an adlayer of SiF on Ru/Si-terminated CsCl-type RuSi(110), 0.97 nm² cell / rev-vdW-DF2 / work function Φ at 1.0 nm⁻² 5.23 eV / Bader net charge per adsorbed species (mean) at 1.0/nm² 0.46 e / work function Φ at 4.1 nm⁻² 5.34 eV / Bader net charge per adsorbed species (mean) at 4.1/nm² 0.48 e / work function Φ at 8.2 nm⁻² 6.47 eV / Bader net charge per adsorbed species (mean) at 8.2/nm² 0.20 e
tetragonal titanium aluminide (P4/mmm), isolated [001] nanowire with a diameter of 0.95 nm, made, indices of the four-atom cell, 18 atoms per repeat, as Al9Ti9 / PBEsol on rescaled r2SCAN geometries (remark: this method missed its lab check on elements' work functions) / WF 3.80 eV
WC (P-6m2), free-standing 0.6 nm diameter [2-1-10] nanowire, 8 atoms per repeat, as W4C4 / r²SCAN (remark: this method missed its lab check on elements' work functions) / WF 4.80 eV
CN/Ir(111), slab cell with a surface area of 1.03 nm² / rev-vdW-DF2 / work function Φ at 15.5 nm⁻² 9.54 eV / Bader net charge per adsorbed species (mean) at 15.5/nm² -0.17 e
initially bare CoSi2(111), ending in a Si-Co-Si trilayer, after adsorbing 16.4 H per nm², 1.10 nm² cell / r2SCAN+rVV10 / surface work function 4.65 eV / work function change relative to the unmodified surface -0.68 eV
an adlayer of CH3CH(CH2)CH3 on Al/Ir-terminated IrAl(110), 1.02 nm² cell / rev-vdW-DF2 / work function Φ at 1.0 nm⁻² 4.78 eV / Bader net charge per adsorbed species (mean) at 1.0/nm² -0.17 e / work function Φ at 2.0 nm⁻² 4.46 eV / Bader net charge per adsorbed species (mean) at 2.0/nm² -0.19 e / work function Φ at 2.9 nm⁻² 4.36 eV / Bader net charge per adsorbed species (mean) at 2.9/nm² -0.19 e
epitaxial Pt strained to the in-plane lattice of V(110), 3-layer film / r2SCAN+rVV10 (remark: the program warned about an electronic state; the slab's magnetism may be an artefact) / workfunction 5.85 eV / d_min between first-ML atoms and substrate V 2.61 Å / average Bader charge of the first-layer atoms -0.45 e / magnitude of the Hirshfeld spin moment per top-layer atom 0.00 μ_B / d-band centre of the outermost atomic layer, referenced to the Fermi energy -2.52 eV
cubic gold (Fm3̄m), isolated [110] nanowire with a diameter of 0.48 nm, made, 3 atoms per period / RPBE on rescaled r2SCAN geometries (remark: this method missed its lab check on elements' work functions) / WF 5.26 eV
Ta (Im-3m), free-standing 0.47 nm thick (110) film, 2 atomic layers / r²SCAN (remark: this method missed its lab check on elements' work functions) / WF 4.67 eV
an adlayer of PF3 on Mo(110), 1.12 nm² cell / rev-vdW-DF2 / work function Φ at 0.9 nm⁻² 5.14 eV / Bader net charge per adsorbed species (mean) at 0.9/nm² -0.51 e / work function Φ at 1.8 nm⁻² 5.30 eV / Bader net charge per adsorbed species (mean) at 1.8/nm² -0.35 e / work function Φ at 2.7 nm⁻² 5.35 eV / Bader net charge per adsorbed species (mean) at 2.7/nm² -0.41 e
Cu (Fm-3m), free-standing 3.03 nm thick (110) film, 24 atomic layers / PBEsol on rescaled r2SCAN geometries (remark: this method missed its lab check on elements' work functions) / WF 4.49 eV
NiAl(110) surface carrying 26.0 adsorbed oxygen atoms per nm², with no adsorbates beforehand, 0.92 nm² slab cell / RPBE//r2SCAN+rVV10 (remark: a rebuilt layer, which a real surface needn't reach; r2SCAN+rVV10 missed its lab check on level shifts) / surface work function 7.66 eV / work function change relative to the unmodified surface 3.04 eV
epitaxial Zr strained to the in-plane lattice of Mg(0001), 3-layer film / r2SCAN+rVV10 / workfunction 4.51 eV / d_min between first-ML atoms and substrate Mg 3.21 Å / magnitude of the Hirshfeld spin moment per top-layer atom 0.00 μ_B / d-band centre of the outermost atomic layer, referenced to the Fermi energy 1.48 eV
an adlayer of atomic I on Pt(111), 1.29 nm² cell / rev-vdW-DF2 / work function Φ at 0.8 nm⁻² 5.51 eV / Bader net charge per adsorbed species (mean) at 0.8/nm² 0.18 e / work function Φ at 1.6 nm⁻² 5.19 eV / Bader net charge per adsorbed species (mean) at 1.6/nm² 0.14 e / work function Φ at 2.3 nm⁻² 4.95 eV / Bader net charge per adsorbed species (mean) at 2.3/nm² 0.12 e
surface-bound OH on the mixed Si/Ti-terminated (0001) plane of Ti₅Si₃, slab cell with a surface area of 1.44 nm² / rev-vdW-DF2 / work function Φ at 2.1 nm⁻² 3.52 eV / work function Φ at 4.2 nm⁻² 4.00 eV / Bader net charge per adsorbed species (mean) at 4.2/nm² -0.64 e / work function Φ at 6.3 nm⁻² 4.19 eV / Bader net charge per adsorbed species (mean) at 6.3/nm² -0.63 e
adsorbed layer of hydrogen atoms on the Si termination of C49-TiSi₂(021) (lattice constants a < c < b), slab cell with a surface area of 1.36 nm² / rev-vdW-DF2 (remark: the surface itself rearranges) / work function Φ at 22.1 nm⁻² 4.56 eV / Bader net charge per adsorbed species (mean) at 22.1/nm² -0.59 e / work function Φ at 23.6 nm⁻² 4.64 eV / Bader net charge per adsorbed species (mean) at 23.6/nm² -0.60 e
BH/Ru(101̄1), slab cell with a surface area of 0.93 nm² / rev-vdW-DF2 / work function Φ at 1.1 nm⁻² 5.27 eV / Bader net charge per adsorbed species (mean) at 1.1/nm² -0.14 e / work function Φ at 4.3 nm⁻² 5.38 eV / Bader net charge per adsorbed species (mean) at 4.3/nm² -0.13 e / work function Φ at 7.6 nm⁻² 5.62 eV / Bader net charge per adsorbed species (mean) at 7.6/nm² -0.05 e
OH-covered Sc/Si-terminated ScSi(010) (c < a < b setting), slab cell with a surface area of 1.16 nm² / rev-vdW-DF2 (remark: lies above a mixture of thinner and denser layers in rev-vdW-DF2) / work function Φ at 5.2 nm⁻² 3.36 eV / Bader net charge per adsorbed species (mean) at 5.2/nm² -0.73 e
an adlayer of CHC on N-terminated ε-TaN(10-11), 1.12 nm² cell / rev-vdW-DF2 (remark: the surface itself rearranges; at best metastable in rev-vdW-DF2; lies above a mixture of thinner and denser layers in rev-vdW-DF2) / work function Φ at 8.0 nm⁻² 4.27 eV / Bader net charge per adsorbed species (mean) at 8.0/nm² -0.52 e
CoSi (P213), free-standing 0.22 nm thick (100) film, 4 atomic layers, both faces Co/Si-terminated and cut 0.87 Å above the next Co/Si layer / r²SCAN (remark: this method missed its lab check on elements' work functions; the relaxation wasn't fully converged; magnetic here, unlike the bulk, perhaps spuriously) / WF 4.50 eV
an adlayer of OH on Al-terminated RuAl(100), 1.07 nm² cell / rev-vdW-DF2 (remark: at best metastable in rev-vdW-DF2; lies above a mixture of thinner and denser layers in rev-vdW-DF2) / work function Φ at 15.8 nm⁻² 3.52 eV / Bader net charge per adsorbed species (mean) at 15.8/nm² -0.85 e
one Bi atom on substrate-free graphene with a hexagonal six-atom vacancy whose 6 undercoordinated edge atoms are exchanged for O, adsorption configuration, supercell of 66 atoms excluding the adatom / r2SCAN+rVV10 / work function on the side with the atom 4.20 eV
CH₃O/Co(0001), slab cell with a surface area of 0.85 nm² / rev-vdW-DF2 / work function Φ at 8.2 nm⁻² 2.93 eV / Bader net charge per adsorbed species (mean) at 8.2/nm² -0.59 e / work function Φ at 9.4 nm⁻² 2.91 eV / Bader net charge per adsorbed species (mean) at 9.4/nm² -0.59 e / work function Φ at 10.6 nm⁻² 3.01 eV / Bader net charge per adsorbed species (mean) at 10.6/nm² -0.58 e
Ni2Si (Pnma), free-standing 0.7 nm thick (001) film, 12 atomic layers, both faces Ni-terminated and cut 0.64 Å above the next Si layer / PBEsol on rescaled r2SCAN geometries (remark: this method missed its lab check on elements' work functions) / WF 4.81 eV
adlayer of atomic N on Al-terminated D023-ZrAl3(110), slab cell with a surface area of 1.47 nm² / rev-vdW-DF2 (remark: the surface itself rearranges; may be far too high, as forms that rebuild the surface were set aside) / work function Φ at 8.2 nm⁻² 3.87 eV / work function Φ at 10.2 nm⁻² 3.91 eV
(CH₃)₃CN overlayer on tetragonal WSi₂(112) with Si termination, slab cell with a surface area of 1.24 nm² / rev-vdW-DF2 / work function Φ at 0.8 nm⁻² 4.10 eV / Bader net charge per adsorbed species (mean) at 0.8/nm² -1.43 e / work function Φ at 1.6 nm⁻² 3.71 eV / Bader net charge per adsorbed species (mean) at 1.6/nm² -1.44 e / work function Φ at 2.4 nm⁻² 3.39 eV / Bader net charge per adsorbed species (mean) at 2.4/nm² -1.45 e
Mo3Al (Pm-3n), free-standing 0.79 nm diameter [100] nanowire, 16 atoms per repeat, as Al4Mo12 / PBEsol on rescaled r2SCAN geometries (remark: this method missed its lab check on elements' work functions) / WF 4.19 eV
one Al atom on a substrate-free 1T-TiS₂ single layer with an isolated S vacancy in the upper atomic plane of S, where the adatom comes to rest from above, 2D periodic sheet model with 47 atoms / r2SCAN+rVV10 / work function on the side with the atom 5.42 eV
initially clean NiSi(010) (Pnma setting, b the shortest axis) after adsorption of 7.1 F/nm², 1.13 nm² slab cell / RPBE//r2SCAN+rVV10 (remark: a rebuilt layer, which a real surface needn't reach; the starting surface has a lower form) / surface work function 5.88 eV / work function change relative to the unmodified surface 1.33 eV
epitaxial Zn strained to the in-plane lattice of Pd(111), 1 ML / r2SCAN+rVV10 (remark: the slab's magnetism may be an artefact) / workfunction 4.55 eV / d_min between first-ML atoms and substrate Pd 2.58 Å / average Bader charge of the first-layer atoms 0.21 e / magnitude of the Hirshfeld spin moment per top-layer atom 0.00 μ_B
Cs (single atom) / free-standing pristine 1L 1H-TaS₂, adsorption configuration, supercell of 48 atoms excluding the adatom / rev-vdW-DF2 / work function on the side with the atom 4.31 eV
pseudomorphic Os on monolayer h-BN, 2-layer film / r2SCAN+rVV10 / workfunction 5.30 eV / d_min between first-ML atoms and substrate N 3.41 Å / average Bader charge of the first-layer atoms 0.00 e / magnitude of the Hirshfeld spin moment per top-layer atom 0.00 μ_B / d-band centre of the outermost atomic layer, referenced to the Fermi energy -2.37 eV